First-principles data

Q: What does r²SCAN give for an atomically thin sheet of MoTe<sub>2</sub> (-1% in-plane biaxial strain)?
A: The valence band maximum below the vacuum level is 5.02 eV.